monoclinic hafnium oxide, substitutional aluminum impurity at the hafnium site adjacent to a substitutional aluminum impurity at the hafnium site, total magnetization (μB): 0 for q = 0, 1 for q = -1, metastable minimum for q = -1 by HISS (remark: a lower electronic state was found; one charge is never the lowest (negative U); one vibration describes it poorly; from an extrapolated curve; such values missed their lab check) => HR factor, q = -1, starting at the q = 0 geometry 150
amorphous ternary oxide containing gallium and zinc in a mole ratio of 2 to 1, Ga atom (neighbours O at 1.82, 1.87 and 1.89 Å; H at 1.59 Å; nearest metal Zn at 2.95 Å; 1.59 Å from the defect) at an O vacancy holding one H (charge +1; as H on metal; the missing O was bonded to 2 Ga and 1 Zn; nearest metals Ga at 1.9 Å, Zn at 2.0 Å, Ga at 2.5 Å, Ga at 2.5 Å and Zn at 3.5 Å) by LAK on r²SCAN geometries (remark: such values missed their lab check; a learned potential made the glass; includes a lasting rearrangement of the glass) => ⁷¹Ga quadrupole coupling constant (C_Q) -12.8 MHz, electric-field-gradient (EFG) asymmetry η 0.67
(101)-oriented alpha-cristobalite SiO2 with 4.9 Q3 Si-OH surface sites per nm², band of the skeletal bend at C bonded to three C and Ru (mixed with the symmetric Ru-C stretch of C bonded to three C and Ru; C-C stretch of CH3 bonded to C; the 2nd highest in wavenumber of 4 such; one mode per cell) at the reacting site after the step O-H* + Ru(EtCp)(dmpd) → O-Ru(dmpd)* + EtCpH (dmpd = 2,4-dimethylpentadienyl), supercell cross-section 1.6 nm² by DFT-PBEsol (remark: not checked against measurements; the product may have lower forms; rough, from few k-points) => in-plane IR intensity per cell (x + y) 0.7 km/mol
a-SiO2/(001) β-Ga2O3 heterostructure, O atom (bonded to 2 Si at 1.60 to 1.64 Å with an angle of 118°; 1.5 Å into the amorphous SiO2 from the interface) in a stack by r²SCAN ΔSCF on HSE06 geometries (remark: atoms' shifts narrowly missed their lab check; one small model of the interface; includes this model's interface dipole) => O 1s core-electron binding energy (CEBE) minus its mean inside the β-Ga2O3 0.86 eV
SiH3CH3 adsorbed on Si-terminated PtSi(011) (axes b < a < c) precovered with 4.4 PF3 per nm², cell cross-section 1.58 nm^2 by r²SCAN+rVV10//rev-vdW-DF2 (remark: the same calculation in rev-vdW-DF2 missed its lab check on clean surfaces; the layer rearranges into a lower form than its reference; the search may have missed a lower arrangement of the layer) => surface binding energy of the adsorbate, Eb (negative if bound) -0.33 eV, shift in adsorption energy vs. the clean surface (positive if weaker) 0.00 eV
bond-breaking step HCOOH* → CHOH* + oxygen adatom on molybdenum (110) with a preadsorbed C6H6 density of 1.7 nm⁻², cell cross-section 1.75 nm^2 by RPBE//rev-vdW-DF2 (remark: the barrier may be too high, as the path starts above the reactants' lowest state; any barrier to entering the layer is left out) => saddle-point energy with respect to the gaseous reactant -0.17 eV
Si–Sn bond cleavage in SiH2(OH)-SnH3 (a cluster model of SiGeSn) by HF2⁻ in aqueous solution, explicit solvation by 3 further H2O, 1 mol dm⁻³ etchant, by an associative mechanism by ωB97M-V/SMD//B3LYP-D4 (remark: this method missed its lab check; in ωB97M-V/SMD it lies below a neighboring minimum, so is no barrier from that side) => Gibbs energy at 25 °C of the second transition state, where the silicon–tin bond breaks, referenced to infinitely separated reactants 24.3 kJ/mol, Gibbs free energy change at 25 °C from the separated reactants to transition state 4 (H-transfer step) -12.1 kJ/mol
β-Si3N4(0001) surface terminated with 6.0 NH2 and 6.0 NH per nm², band of the O-C stretch of CH3 bonded to O (2 modes per cell) at the reacting site after the step N-H* + Si(nPr)(OMe)3 → N-Si(nPr)(OMe)2* + MeOH, supercell cross-section 1.5 nm² by DFT-PBEsol (remark: the product may have lower forms) => mean internuclear distance r of the bonds taking part in the stretch 1.418 Å
gas-phase protolysis Sc(MeCp)3 + HI → Sc(MeCp)2I + MeCpH, MeCpH: 1-methylcyclopentadiene by PBE0-D3(BJ)//ωB97X-D3(BJ) (remark: the same calculation in ωB97M-V missed its lab check on transition metals' reaction enthalpies) => ΔH_rxn at 298 K -108.8 kJ/mol
clean W(110), band of the rock of CH3 bonded to C (mixed with the C-C stretch of CH3 bonded to C; the lower in wavenumber of 2 such; one mode per cell) at the reacting site after the step EtSH → SEt* + H* (EtSH dissociates at a bond to H), supercell cross-section 1.1 nm² by r²SCAN+rVV10 (remark: not checked against measurements; the product may have lower forms) => absolute IR intensity A per cell (E-field perpendicular to the surface) 6.3 km/mol
amorphous 1:2:1 indium-gallium-zinc oxide, O atom (neighbours Ga at 1.95 Å (which has 4 O), Ga at 1.95 Å (4 O), In at 2.25 Å (5 O), Zn at 2.32 Å (4 O); 1.58 Å from the defect) at an O vacancy (charge +2; the missing O was bonded to 1 In, 1 Ga and 1 Zn; nearest metals Ga at 1.9 Å, Zn at 2.1 Å, In at 3.0 Å, In at 3.1 Å and In at 3.4 Å) by LAK on r²SCAN geometries (remark: such values missed their lab check; a learned potential made the glass; the structure isn't a minimum in HSE06; includes a lasting rearrangement of the glass; the sign means little, as η is near 1) => ¹⁷O C_Q 3.23 MHz, electric-field-gradient (EFG) asymmetry η 0.97
amorphous In-Ga-Zn oxide (In:Ga:Zn = 3:2:1), In atom (bonded to 6 O at 2.10 to 2.26 Å), defect-free, quenched sample 7 by LAK on r²SCAN geometries (remark: such values missed their lab check, which had only other elements; a learned potential made the glass) => quadrupole coupling constant C_Q of ¹¹⁵In 166 MHz
gaseous Cu(CO), name: carbonylcopper by G0W0@ωB97X-D3(BJ)//ωB97X-D3(BJ) (remark: not checked against measurements) => vertical ionization energy from occupied level 1 (counted from the HOMO, degenerate levels as one) 6.6 eV, vertical ionization energy from occupied level 2 (counted from the HOMO, degenerate levels as one) 9.7 eV, vertical ionization energy from occupied level 3 (counted from the HOMO, degenerate levels as one) 9.9 eV, vertical ionization energy from occupied level 4 (counted from the HOMO, degenerate levels as one) 10.2 eV, vertical ionization energy from occupied level 5 (counted from the HOMO, degenerate levels as one) 15.2 eV, vertical ionization energy from occupied level 6 (counted from the HOMO, degenerate levels as one) 15.6 eV
CH3N(ads) → CH2N(ads) + H(ads) on Al/Cu-terminated θ-CuAl2(101) by optB88-vdW//rev-vdW-DF2 (remark: the same calculation in rev-vdW-DF2 missed its lab check) => intrinsic activation energy of the surface step, from the adsorbed reactant 1.41 eV
gas-phase protolysis MoH2(EtCp)2 + HCOOH → MoH2(EtCp)(HCOO) + EtCpH, EtCpH: 1-ethylcyclopentadiene by transition-state theory with Eckart tunneling on ωB97M-V//ωB97X-D3(BJ) (remark: this method missed its lab check on rates) => high-pressure-limit log₁₀(reaction efficiency per collision) at 100 °C -25.6, high-pressure-limit log₁₀(reaction efficiency per collision) at 200 °C -21.5, high-pressure-limit log₁₀(reaction efficiency per collision) at 300 °C -18.8, high-pressure-limit log₁₀(reaction efficiency per collision) at 400 °C -16.8
O vacancy near an interface of the HfO2/SiO2/Si(110) stack, 0.5 Å into the amorphous SiO2 from interface 1, the upper (110) face of Si against SiO2, total charge 0, reaction: Si-Si + H2O → Si-OH + H-Si by r²SCAN+rVV10 (remark: one path at one site in one model; not checked against measurements) => initial-state energy, EIS, with the lone neutral site and H2O in the gas phase as the energy zero -0.40 eV, EFS relative to neutral site + H2O(g) -1.06 eV
elementary step SiF2* + * → SiF* + F* on Pt(111) by harmonic transition-state theory on rev-vdW-DF2 (remark: this method missed its lab check on barriers) => log10 of the forward rate constant in s⁻¹ at 200 °C -4.7, log10 of the forward rate constant in s⁻¹ at 300 °C -1.6, log10 of the forward rate constant in s⁻¹ at 400 °C 0.5, base-10 logarithm of the per-site reverse rate constant in s⁻¹ at 300 °C and unit coverages 12.5, log10 of the reactive sticking probability at 300 °C 0.0
the gas-phase protolysis Pt(CH2CHCH2)2 + CH3C(O)OH → Pt(CH2CHCH2)(CH3C(O)O) + CH3CHCH2 by transition-state theory with Eckart tunneling on PBE0-D3(BJ)//ωB97X-D3(BJ) (remark: the same calculation in ωB97M-V missed its lab check on rates; part of the path wasn't followed, so the barrier may be higher) => log10(k∞/cm³ molecule⁻¹ s⁻¹) at 100 °C -20.8, log10(k∞/cm³ molecule⁻¹ s⁻¹) at 200 °C -19.6, log10(k∞/cm³ molecule⁻¹ s⁻¹) at 300 °C -18.8, log10(k∞/cm³ molecule⁻¹ s⁻¹) at 400 °C -18.2
h-BN [P63/mmc], Al on B's site next to C on B's site, at the measured lattice, charge -1 by DFT-r2SCAN (remark: such values missed their lab check, which had only other elements) => B 1s core-electron binding energy shift ΔCEBE referenced to defect-free bulk (initial-state model, mean of 2 atoms at a distance of 3.6 Å from the defect centre) -0.09 eV, initial-state shift in B 1s core-electron binding energy (ΔCEBE) from its perfect-crystal value, for a single atom 4.2 Å from the defect center -0.16 eV, initial-state shift in B 1s core-electron binding energy (ΔCEBE) from its perfect-crystal value, for a single atom 4.4 Å from the defect center -1.14 eV
ordered Hf0.5Zr0.5O2 [Pc], substitutional titanium impurity at the hafnium site adjacent to the hydrogen interstitial, polar orthorhombic phase, Hf and Zr in alternate (001) planes, charge 0, spin 1/2, about C1 symmetry, nucleus: O with 1 H at 0.97 Å, 1 Ti at 2.15 Å, 1 Hf at 2.26 Å and 1 Zr at 2.33 Å, 2.15 Å from the atom with the most spin by PBEsol on HSE06 geometries => ¹⁷O isotropic hyperfine coupling constant 3.33 MHz, axial component of the ¹⁷O hyperfine tensor, (A∥ − A_iso)/2 -1.19 MHz, ¹⁷O quadrupolar coupling constant CQ -5.52 MHz, local spin population from Voronoi analysis 0.009 electrons
fluorinated monoclinic ZrO2(-111), with 18.0 F per nm², band of the antisymmetric Zr-F stretch of F bonded to three Zr (mixed with the Zr-F stretch of F bonded to two Zr; one mode per cell), 1.3 nm² cell by r²SCAN+rVV10 (remark: such values missed their lab check in r2SCAN+rVV10) => wave number (harmonic) 512 cm⁻¹
bare Co(0001), surface Co atom (bonded to 9 Co, and to 2 C of the adsorbate; 0.3 Å above the adsorbate-free surface's top heavy atom) beside intact adsorbed CoCp(CO)2, coverage 1.19 per nm² by r²SCAN ΔSCF on r²SCAN+rVV10 geometries (remark: its lab check passed, but had no case like this; about the mean of a spin-split line) => Co 2p3/2 core-level shift with respect to the substrate line -0.11 eV, initial-state contribution to the Co 2p3/2 core-level shift relative to the substrate peak -0.17 eV, final-state term of ΔEB(Co 2p3/2) relative to the substrate peak 0.06 eV
aqueous conversion of [TiO(C9H7NO)(H2O)4]²⁺ (distorted octahedral, singlet, ligand bound by 1 phenolic O, protonated at ring N) to [Ti(C9H7NO)(OH)2(H2O)3]²⁺ (octahedral, singlet, ligand bound by 1 phenolic O, protonated at ring N), balanced by liquid water; ligand, in any protonation state: 8-hydroxyquinolinate by PBE0-D3(BJ)/SMD//B3LYP-D4 with no outer waters (remark: not checked against measurements) => ΔG° at 25 °C -12.2 kJ/mol
dimerized Ge(100)-(2×1) with one terminal Ge-H bond per dimer atom, etch step (*Ge)2(*GeH)GeCl + HCl(g) → (*Ge)(*GeH)GeCl2 + *GeH (HCl breaking the Ge-Ge back bond), supercell cross-section 1.28 nm² by transition-state theory on HSE06-D3(BJ)//r²SCAN+rVV10 (remark: r2SCAN+rVV10 missed its lab check on barriers) => log10 of the reaction rate per free site in s⁻¹ from the gas phase at 1 Torr and 25 °C -18.9, log10 of the reaction rate per free site in s⁻¹ from the gas phase at 1 Torr and 250 °C -9.5, log10 of the reaction rate per free site in s⁻¹ from the gas phase at 1 Torr and 600 °C -4.4, log10 of the rate constant in s⁻¹ for passage from the adsorbed state through the TS at 25 °C -14.4, log10 of the rate constant in s⁻¹ for passage from the adsorbed state through the TS at 250 °C -3.0, log10 of the rate constant in s⁻¹ for passage from the adsorbed state through the TS at 600 °C 3.1
intermetallic OsAl [Pm-3m], freestanding 2.97-nm-thick (110)-oriented thin film, 14 atomic layers thick, [001] transport direction, T = 300 K by PBEsol on rescaled r²SCAN geometries (remark: not checked against measurements) => width-normalized ballistic conductance 45.3 G₀/nm, G_ballistic/A 1.18 ×10¹⁵ S/m², area-normalized ballistic conductance relative to bulk 0.936, conductivity normalised by its bulk value at the same constant τ 0.782
Mo monomer on bare GaAs(110), including reactive configurations with the surface by HSE06+D3(BJ)//r²SCAN+rVV10 (remark: the same calculation in r2SCAN+rVV10 missed its lab check; may include a change of the surface itself; an atom lies within the surface; it reacts with the surface, and a lower structure may well be missing) => −E_ads, relative to the free atom (positive for stable adsorption) 3.18 eV
reaction Rh(acac)(cod)* + H* → Rh(cod)* + Hacac* on Rh(211) precovered with 11.2 H per nm², 1.78 nm² cell, Hacac: acetylacetone (enol), acac: acetylacetonate, cod: 1,5-cyclooctadiene by rev-vdW-DF2 (remark: this method missed its lab check on clean surfaces' barriers; the barrier may be too high, as the path starts above the reactants' lowest state; the barrier may be too low, as DFT didn't follow the whole path; DFT didn't follow the whole path) => activation energy Ea (reference: reactants adsorbed separately) 1.27 eV
amorphous ternary oxide containing indium and gallium in a mole ratio of 2 to 1, In atom (neighbours O at 2.05, 2.13, 2.18, 2.25, 2.25 and 2.31 Å; nearest metal In at 2.94 Å; 6.07 Å from the defect) at an O vacancy holding one H (charge 0; as H on metal; the missing O was bonded to 2 In and 2 Ga; nearest metals In at 1.8 Å, Ga at 2.1 Å, In at 2.5 Å, Ga at 2.9 Å and In at 3.0 Å) by DFT-r2SCAN (remark: a learned potential made the glass; it may ionize in a larger cell; this form is never the stable one in HSE06) => Ns↑ − Ns↓ in the atom's PAW sphere 0.003 electrons, p spin population ρp inside the atom's PAW sphere 0.001 electrons, d-orbital spin population in the atom's PAW sphere 0.000 electrons
vanadium disilicide [P6222], N at a vacancy trap on the Si sublattice, N with 1 Si and 3 V neighbors, incl. Si vacancy formation, μ_N from NH3 with H2 as product, μ_Si from pure Si by DFT-r2SCAN (remark: not checked against measurements) => heat of solution without zero-point correction 3.56 eV, heat of solution with zero-point correction 3.13 eV
intermetallic RuTi [Pm-3m], substitutional silver impurity at the ruthenium site by optB86b-vdW on r²SCAN geometries (remark: not checked against measurements) => defect formation energy of dissolved Ag, chemical potentials fixed by bulk Ag and bulk Ru 2.38 eV
CO(ads) on (Al,Co)-terminated CoAl(110) with preadsorbed Al (13.2 nm⁻²), cell cross-section 0.91 nm^2 by r²SCAN+rVV10//rev-vdW-DF2 (remark: the same calculation in rev-vdW-DF2 missed its lab check on clean surfaces; the slab's lower magnetic state isn't used) => surface binding energy of the adsorbate, Eb (negative if bound) -1.49 eV, shift in adsorption energy vs. the clean surface (positive if weaker) 1.04 eV
intermetallic Pt2Al3 [P-3m1], O at a vacancy of Pt near Pt on Al's site, replacing one 1a Al atom by DFT-PBEsol (remark: not checked against measurements) => formation energy referenced to interstitial O beside a vacancy on the 1an Al site -0.58 eV